Computed values

Q: What does DFT (r2SCAN) give for cubic BiMgF6 in Fm-3m, no. 225?
A: The mass per unit volume is 4.17 g/cc and the cohesive energy is 3.90 eV/atom.

Task: estimate the r2SCAN+U result for rhombohedral Ga3VO6 in R-3, no. 148.
Answer: mass per unit volume 6.04 g/cc and E_compound − E_competing phases 26 meV/atom

Q: What does r2SCAN+rVV10 give for millerite (NiS)?
A: The mass per unit volume is 5.60 g/cc, the cohesive energy is 4.47 eV/atom and the DOS(EF) is 0.42 per eV per atom.
Measurements on NiS (R3m) find a density of 5.5 g/cm³ (millerite, specific gravity) and a cohesive energy of 4.12 eV per atom (millerite).

Q: What does r2SCAN+rVV10 give for triclinic TaVSbTe6 in P-1, no. 2?
A: The mass per unit volume is 7.11 g/cc, the E_compound − E_competing phases is 49 meV/atom, the cohesive energy is 3.77 eV/atom and the DOS(EF) is 0.26 per eV per atom.

Task: estimate the r2SCAN+rVV10 result for orthorhombic Al5BiP4 in Amm2, no. 38.
Answer: mass per unit volume 3.67 g/cc, E_compound − E_competing phases 47 meV/atom, cohesive energy 4.08 eV/atom and DOS(EF) 0.10 per eV per atom

Q: What does r2SCAN+U give for tetragonal BaTmCuFeO5 in P4mm, no. 99?
A: The mass per unit volume is 7.35 g/cc and the E_compound − E_competing phases is -5 meV/atom.

Q: What does DFT (r2SCAN) give for CdPo in P42/mnm?
A: The mass per unit volume is 6.58 g/cc, the E_compound − E_competing phases is 45 meV/atom and the cohesive energy is 1.94 eV/atom.
Experiment gives CdPo (sphalerite, F-43m) a density of 7.2 g/cm³.

Q: What does rev-vdW-DF2 give for Tb2OI2 in R-3m?
A: The mass per unit volume is 7.72 g/cc, the E_compound − E_competing phases is 205 meV/atom and the DOS(EF) is 0.05 per eV per atom.

Q: What does DFT (r2SCAN) give for tetragonal Rb3PdO2 in P4_12_12, no. 92?
A: The mass per unit volume is 4.40 g/cc, the E_compound − E_competing phases is 8 meV/atom and the cohesive energy is 2.99 eV/atom.

Task: estimate the DFT (r2SCAN) result for orthorhombic Mg2TaO4 in C222_1, no. 20.
Answer: mass per unit volume 6.17 g/cc, E_compound − E_competing phases 100 meV/atom and cohesive energy 6.14 eV/atom

Task: estimate the DFT (r2SCAN) result for HgGa6GeAs8 in F-43m.
Answer: mass per unit volume 5.68 g/cc, E_compound − E_competing phases 61 meV/atom, cohesive energy 3.06 eV/atom and DOS(EF) 0.06 per eV per atom

Q: What does DFT (r2SCAN) give for monoclinic Zn3MnVN4 in Cm, no. 8?
A: The mass per unit volume is 5.70 g/cc, the E_compound − E_competing phases is 70 meV/atom, the cohesive energy is 3.95 eV/atom and the DOS(EF) is 0.10 per eV per atom.

Task: estimate the r2SCAN+rVV10 result for monoclinic AgCuSbO4 in P2/c, no. 13.
Answer: mass per unit volume 7.15 g/cc and cohesive energy 4.12 eV/atom

Q: What does r2SCAN+rVV10 give for cubic LiCuTe in F-43m, no. 216?
A: The mass per unit volume is 5.55 g/cc, the E_compound − E_competing phases is 84 meV/atom and the cohesive energy is 3.28 eV/atom.

Task: estimate the r2SCAN+U result for BiNiO3 in P-1.
Answer: mass per unit volume 8.87 g/cc and E_compound − E_competing phases 26 meV/atom

Q: What does DFT (r2SCAN) give for trigonal Be2AlO2N in P3m1, no. 156?
A: The mass per unit volume is 3.40 g/cc, the E_compound − E_competing phases is 89 meV/atom and the cohesive energy is 6.05 eV/atom.

Task: estimate the DFT (r2SCAN) result for orthorhombic Ge3N4 in Fddd, no. 70.
Answer: mass per unit volume 4.54 g/cc, E_compound − E_competing phases 185 meV/atom and cohesive energy 4.38 eV/atom
As measured, Ge3N4 (phase not stated) has a density of 5.25 g/cm³ (300 K).

Task: estimate the DFT (r2SCAN) result for rhombohedral AlV14N15 in R-3m, no. 166.
Answer: mass per unit volume 6.21 g/cc, E_compound − E_competing phases 24 meV/atom, cohesive energy 6.04 eV/atom and DOS(EF) 0.09 per eV per atom

Q: What does DFT (r2SCAN) give for tetragonal LiCo2Ga in I4/mmm, no. 139?
A: The mass per unit volume is 6.91 g/cc, the E_compound − E_competing phases is 146 meV/atom, the cohesive energy is 3.51 eV/atom and the DOS(EF) is 0.29 per eV per atom.

Task: estimate the DFT (r2SCAN) result for orthorhombic Ni5Zn in Pmmn, no. 59.
Answer: mass per unit volume 9.14 g/cc, E_compound − E_competing phases 44 meV/atom, cohesive energy 4.16 eV/atom and DOS(EF) 1.04 per eV per atom

Task: estimate the r2SCAN+rVV10 result for monoclinic MgSnO in C2/m, no. 12.
Answer: mass per unit volume 5.67 g/cc, E_compound − E_competing phases 76 meV/atom, cohesive energy 4.65 eV/atom and DOS(EF) 0.18 per eV per atom

Task: estimate the DFT (r2SCAN) result for Sr2MnMoO6 in P21/c.
Answer: mass per unit volume 5.53 g/cc, E_compound − E_competing phases -3 meV/atom and cohesive energy 5.63 eV/atom
In experiments on Sr2MnMoO6 ((NH4)3FeF6 type, Fm-3m), the density is 5.516 g/cm³ (X-ray density).

Task: estimate the r2SCAN+U result for CoGaNbO6 in Pna21.
Answer: mass per unit volume 4.91 g/cc and E_compound − E_competing phases 192 meV/atom

Q: What does DFT (r2SCAN) give for trigonal Co2Sn2Ge in P-3m1, no. 164?
A: The mass per unit volume is 7.24 g/cc, the E_compound − E_competing phases is 59 meV/atom, the cohesive energy is 3.95 eV/atom and the DOS(EF) is 0.35 per eV per atom.

Q: What does DFT (r2SCAN) give for monoclinic LiSbSe2 in Cm, no. 8?
A: The mass per unit volume is 4.87 g/cc, the E_compound − E_competing phases is 8 meV/atom and the cohesive energy is 3.00 eV/atom.

Q: What does r2SCAN+rVV10 give for trigonal PtGaTaTe5 in P-3m1, no. 164?
A: The mass per unit volume is 8.16 g/cc, the E_compound − E_competing phases is 52 meV/atom, the cohesive energy is 4.13 eV/atom and the DOS(EF) is 0.24 per eV per atom.

Task: estimate the DFT (r2SCAN) result for monoclinic Rb3SiTe3 in C2/m, no. 12.
Answer: mass per unit volume 3.81 g/cc, E_compound − E_competing phases -11 meV/atom and cohesive energy 2.95 eV/atom

Q: What does DFT (r2SCAN) give for monoclinic VPO5 in C2/c, no. 15?
A: The mass per unit volume is 3.50 g/cc, the E_compound − E_competing phases is 290 meV/atom and the cohesive energy is 5.32 eV/atom.

Task: estimate the r2SCAN+U result for monoclinic AlVSiBO6 in C2, no. 5.
Answer: mass per unit volume 3.97 g/cc

Q: What does r2SCAN+rVV10 give for triclinic ZnAl2SnO6 in P1, no. 1?
A: The mass per unit volume is 5.44 g/cc, the E_compound − E_competing phases is 66 meV/atom and the cohesive energy is 5.56 eV/atom.

Q: What does r2SCAN+rVV10 give for trigonal MgTi3Se6 in P-31m, no. 162?
A: The mass per unit volume is 4.98 g/cc, the cohesive energy is 4.64 eV/atom and the DOS(EF) is 0.463 per eV per atom.

Task: estimate the DFT (r2SCAN) result for Be2SiON2 in I-4m2.
Answer: mass per unit volume 3.18 g/cc, E_compound − E_competing phases 31 meV/atom and cohesive energy 6.01 eV/atom